Calculated properties

Calculations on the (100) face of Ba2Fe2OSe2F2 (I4/mmm) (4.1 Å thick) with PBEsol yield a magnetic moment of 0.88 μB per atom. Calculations on a (001)-oriented film of ScNbGe (~7 Å thick, indexed on the ordered crystal's axes, outermost Sc replaced by Sb) with r²SCAN yield a calculated bandgap energy of 0.00 eV. With r²SCAN, we obtain for the I_Te defect (site 2 of 2) in Pb4SnSe2Te3 (C2/m) (site fraction 1/9) an a-axis lattice constant of 7.900 Å, a lattice parameter b of 4.528 Å, a cell parameter along the c axis of 18.36 Å, a ⟨d⟩ from the doped site to its 6 NNs of 3.430 Å and a relative change in volume per atom of 1.070 %. With r²SCAN, we obtain for Co2PtAl4 (C2/m) a mean atomic volume of 13.4 Å³/atom.